- Ca3Pd3Cu2 (#63): r²SCAN mean atomic volume 20.2 Å^3/atom
- NH4AgMoS4 (#82): r²SCAN+rVV10 H 1s orbital occupancy per atom 0.4, centroid of the occupied H 1s PDOS (E_VBM = 0) -9.21 eV, S 3p orbital occupancy per atom 4.5, centroid of the occupied S 3p PDOS (E_VBM = 0) -2.35 eV
- Ag2PbSnCl6 (#146): r²SCAN+rVV10 energy above the convex hull 47 meV atom⁻¹, cohesive energy (E_coh) 3.10 eV/atom, density 4.68 g/cm^3, DFT+SOC formation energy -0.991 eV/atom
- C6H10GdN3O11P2 (#15): r²SCAN+rVV10 hole effective mass along the b axis 5.7 m0, valence-band hole effective mass at an angle of 15° to the reciprocal axis a* 24 m0